Formula & Case & Method & Remark & Result \\
\hline
sp²-hybridized amorphous BN & reaction B-N + H2S → B-SH + H-N of one molecule with one B-N bond, at one 1.48 Å bond selected for low transition-state and product energies, attacked B coordinated by 3 N, leaving N by 3 B, B–N–B angles of 102° and 143° to the breaking bond & r2SCAN on r2SCAN+rVV10 geometries & the same calculation in r2SCAN+rVV10 missed its lab check on reaction energies; the glass is a bond-switching model; other bonds change too & ΔE_rxn (vs. free molecule + empty glass, negative = favourable) -1.64 eV \\
reaction Ni(tmeda)Cl2* → NiCl2* + tmeda* on Ni(111) & tmeda: tetramethylethylenediamine & optB88-vdW//rev-vdW-DF2 & this method puts whole depositions too far uphill & reaction energy at infinite separation of the adsorbed species -0.43 eV \\
bare β-Ga2O3(010) & etch step *OH + *OH → *O + H2O(g) (H2O forming from OH and a neighbouring OH; once the site has reacted with 2 HF), 1.37 nm² cell & r2SCAN+rVV10 & not checked against measurements; the initial surface may have a lower form; the product is barely a minimum; the surface is metastable, as it has a lower form & ΔE to the adsorbed products, before desorption 1.74 eV \\
reaction Ni(cyclo[C(CHCH3)CHCHCHCH])(EtCp)* → Ni(EtCp)* + cyclo[C(CHCH3)CHCHCHCH]* on Al-terminated Ni2Al3(10-11) & - & r2SCAN+rVV10//rev-vdW-DF2 & this method puts whole depositions too far uphill & reaction energy at infinite separation of the adsorbed species -1.16 eV \\
reaction SiH3CH3* → CH3* + SiH3* on Si-terminated tetragonal MoSi2(112) precovered with 3.6 (Cp) per nm² & surface cell area 1.65 nm² & rev-vdW-DF2 & not checked against measurements; the layer rearranges into a higher form than its reference, and a lower one may exist; the search may have missed a lower arrangement of the layer & reaction energy at infinite separation of the adsorbed species -0.01 eV \\
elementary step SiBrI₂* → SiI₂* + Br* on the Si-terminated ZrSi₂(021) surface, axes c < a < b & - & rev-vdW-DF2 & not checked against measurements & reaction energy at infinite separation of the adsorbed species -0.85 eV \\
cyclo[CH₂CH₂CH₂CHCH]* → cyclo[CH₂CH₂CHCHCH]* + H* on the Al-terminated D0_23-ZrAl₃(110) surface & - & RPBE//rev-vdW-DF2 & not checked against measurements & reaction energy at infinite separation of the adsorbed species 0.27 eV \\
CHCCHCHCCH₂C* + O* → CCH₂CCHCHCC* + OH* on Ir(100) & - & optB88-vdW//rev-vdW-DF2 & not checked against measurements & reaction energy at infinite separation of the adsorbed species 0.30 eV \\
reaction H₂O* → OH* + H* on Rh(111) precovered with 1.3 hfac per nm² & 1.57 nm² cell, hfac: hexafluoroacetylacetonate & RPBE//rev-vdW-DF2 & not checked against measurements & reaction energy at infinite separation of the adsorbed species 0.55 eV \\
reaction Ni(Cp)* + H* → Ni* + CpH* on Al-terminated NiAl(100) & - & RPBE//rev-vdW-DF2 & this method puts whole depositions too far uphill & reaction energy at infinite separation of the adsorbed species 0.24 eV \\
reaction MoH2Cp2* → MoH2(Cp)* + (Cp)* on Mo(110) & - & r2SCAN+rVV10//rev-vdW-DF2 & this method puts whole depositions too far uphill; an adsorbate's ring lies on the surface, and has nearly left its metal & reaction energy at infinite separation of the adsorbed species -0.38 eV \\
amorphous SiOₓ with x = 1.75 (modelled as Si40O70) & reaction Si-O + HCl → Si-Cl + H-O of one molecule with one Si-O bond, at one 1.65 Å bond picked for a low transition state, with the attacked Si bonded to 3 O and 1 Si, and the leaving O to 2 Si at an angle of 135° to the bond & r2SCAN on r2SCAN+rVV10 geometries & the same calculation in r2SCAN+rVV10 missed its lab check on reaction energies; the glass is a bond-switching model & ΔE_rxn (vs. free molecule + empty glass, negative = favourable) 0.01 eV \\
α-cristobalite SiO₂(101) with single silanols (one OH per surface Si) at 4.9 per nm² & reaction O-Sb(NMe2)2* + H → O-Sb(NMe2)* + HNMe2 (ligand's removal by a hydrogen atom; following O-H* + Sb(NMe2)3 → O-Sb(NMe2)2* + HNMe2; the grafted Sb is bonded to one O of the surface), 1.63 nm² surface cell & ωB97M-V//r2SCAN+rVV10 & not checked against measurements & ΔE_rxn from the separated reactants to the separated products -1.49 eV \\
Ti(N(CH₃)₂)2(NH₃)Cl₂(a) → Ti(N(CH₃)₂)2(NH₂)Cl₂(a) + H(a) on N,Ti-terminated TiN(100) & - & RPBE//rev-vdW-DF2 & this method puts whole depositions too far uphill & reaction energy at infinite separation of the adsorbed species 0.45 eV \\
fragmentation of surface-bound Al(CH₃)₃ into surface-bound Al(CH₃)₂ and CH₃ on aluminum-terminated Al₃Ti(110) with 17.1 predeposited aluminum atoms per square nanometer & surface cell area 1.4 nm² & RPBE//rev-vdW-DF2 & this method puts whole depositions too far uphill & reaction energy at infinite separation of the adsorbed species -0.20 eV \\
the reaction CH3C(CH2)CH3* → CH3C(CH2)CH2* + H* on Al/Ru-terminated RuAl(110) & - & optB88-vdW//rev-vdW-DF2 & not checked against measurements & reaction energy at infinite separation of the adsorbed species -0.37 eV \\
Ge(111), with one H on each top Ge atom & etch step (*Ge)GeF3 → *GeF + GeF2(g) (GeF2 leaving), 1.25 nm² cell & rev-vdW-DF2//r2SCAN+rVV10 & r2SCAN+rVV10 missed its lab check on desorption & ΔE_r (final state: separated products) 0.87 eV \\
otherwise clean (101̄0)-oriented GaN surface & reaction H2O(g) + C2H5* → OH* + C2H6(g) (exchange with a surface group; the molecule's H atom bonds to the surface group's C atom, and the rest of the molecule stays on the surface) at a surface Ga atom, N-H at a neighbouring site, 1.32 nm² periodic surface cell & r2SCAN+rVV10 & not checked against measurements & ΔE_rxn from the separated reactants to the separated products -0.76 eV \\
amorphous SiBCN with 8% H (modelled as Si28B24N54C8H10) & reaction B-N + CH3OH → B-OCH3 + H-N of one molecule with one B-N bond, at one 1.45 Å bond picked for a low transition state, with the attacked B bonded to 3 N, and the leaving N to 1 H and 2 B at angles of 104° and 118° to the bond & rev-vdW-DF2 on r2SCAN+rVV10 geometries & the same calculation in r2SCAN+rVV10 missed its lab check on reaction energies; the glass is a bond-switching model; this glass's gap and easiest reactions may be those of defects; the attacked bond doesn't fully break & ΔE_rxn (vs. free molecule + empty glass, negative = favourable) -2.12 eV \\
elementary step Ta(CH₃O)₂(NH₂)* → Ta(CH₃OH)(CH₃O)(NH)* on the N termination of ε-TaN(101̄1) & - & optB88-vdW//rev-vdW-DF2 & this method puts whole depositions too far uphill & reaction energy at infinite separation of the adsorbed species 0.79 eV \\
the reaction SiH* → H* + Si* on Pt(111) & - & optB88-vdW//rev-vdW-DF2 & not checked against measurements & reaction energy at infinite separation of the adsorbed species 0.04 eV \\
reaction Al(C2H5)(hfac)* → Al(hfac)* + C2H5* on Al/Cu-terminated θ-CuAl2(101) & hfac: hexafluoroacetylacetonate & r2SCAN+rVV10//rev-vdW-DF2 & this method puts whole depositions too far uphill & reaction energy at infinite separation of the adsorbed species 0.39 eV \\
CH₂CH(ads) → C₂H₂(ads) + H(ads) on Ti₅Si₃(0001) with mixed Si/Ti termination & - & r2SCAN+rVV10//rev-vdW-DF2 & not checked against measurements; run without spin, with rev-vdW-DF2's change with spin added; the program warned about an electronic state & reaction energy at infinite separation of the adsorbed species -2.01 eV \\
HCOOH* → COOH* + H* on Ru(101̄5) precovered with 1.2 dmbd nm⁻² & 1.69 nm² cell, dmbd: 2,3-dimethylbutadiene & RPBE//rev-vdW-DF2 & not checked against measurements; an adsorbed state may be short-lived & reaction energy at infinite separation of the adsorbed species -0.69 eV \\
SiOCN (amorphous, 11 at% H, model formula Si₄₀O₄₀N₁₈C₁₀H₁₄) & reaction Si-C + HCl → Si-Cl + H-C of one molecule with one Si-C bond, single site chosen for a low-energy transition state: bond length 1.98 Å, Si under attack with 3 O and 1 C neighbors, departing C with 2 H and 2 Si neighbors and angles to the bond of 101°, 102° and 140° & r2SCAN+rVV10 & this method missed its lab check on reaction energies; the glass is a bond-switching model; includes a lasting rearrangement of the glass & ΔE_rxn (vs. free molecule + empty glass, negative = favourable) -2.76 eV \\
non-crystalline AlOF & ligand transfer F* + HCOOH → HCOO* + HF, which hands HCOO to a top Al atom (originally bonded to 4 F and 2 O), 1.39 nm² surface cell & r2SCAN+rVV10 & not checked against measurements; one site of one small amorphous model; other bonds change too; the product has a lower form; the starting site has a lower form & ΔE_rxn (separated reactants → separated products) 1.41 eV; E_des of the gaseous product 1.79 eV \\
reaction Al(N(CH3)2)2(acac)* → Al(N(CH3)2)(acac)* + N(CH3)2* on Al/Cu-terminated η2-CuAl(001) (axes b < c < a) & acac: acetylacetonate & RPBE//rev-vdW-DF2 & this method puts whole depositions too far uphill & reaction energy at infinite separation of the adsorbed species -0.13 eV \\
bare amorphous Al2O3 & ligand transfer O* + NbF5 → O-NbF4* + F*, which hands F to a top Al atom (originally bonded to 3 O), 1.11 nm² cell & r2SCAN+rVV10 & not checked against measurements; one patch of a glass that a learned potential made; the ligand ends on another atom & reaction energy relative to the separated reactants, at the most favorable site found -3.70 eV \\
bare InAs(110) & etch step (*As)2(*AsH)InF → the surface without it + InF(g) (InF leaving; once the site has reacted with 1 HF), 1.57 nm² cell & rev-vdW-DF2//r2SCAN+rVV10 & not checked against measurements & net reaction energy after product desorption 1.75 eV; E_des of the gaseous product 0.74 eV \\
Hf(NH₃)F₄(ads) → Hf(NH₂)F₄(ads) + H(ads) on HfN(100) with mixed Hf/N termination & - & RPBE//rev-vdW-DF2 & this method puts whole depositions too far uphill & reaction energy at infinite separation of the adsorbed species -1.42 eV \\
the reaction SiClCH3* → CH3* + SiCl* on Si-terminated Mo5Si3(110) & - & rev-vdW-DF2 & not checked against measurements & reaction energy at infinite separation of the adsorbed species 0.30 eV \\
OH-covered a-InGaZnO₄ with 6.9 OH sites per nm² & reaction O-H* + InMe2(dmp) → O-InMe(dmp)* + CH4 (first ligand exchange; dmp = 3-dimethylaminopropyl), 1.16 nm² supercell & rev-vdW-DF2//r2SCAN+rVV10 & not checked against measurements; one patch of a glass that a learned potential made & ΔE_rxn (separated reactants → separated products) -1.92 eV; reaction energy ΔE_r before product desorption, referenced to the separated reactants -2.17 eV; gaseous product desorption energy 0.25 eV \\